DFT results

formula; system; method; remark; Φ_n (P pointing away from the interface) [eV]; n-type Schottky barrier with polarisation pointing towards the interface [eV]; depth of the valence-band maximum below the electrode Fermi level (P away from the interface) [eV]; p-type Schottky barrier with polarisation pointing towards the interface [eV]
shorted MIM capacitor with a wurtzite AlN(0001) dielectric and Pt(111) electrodes; 8 cation planes thick, fcc Pt strained to fit the film, abrupt single-domain model, with 1/3 H added for each outermost cation at its top interface, polarized toward the top interface; PBEsol on r2SCAN+rVV10 geometries; "the same calculation in HSE06 missed its lab check; an electrode reconstructed"; 2.99; 2.86; 1.22; 1.35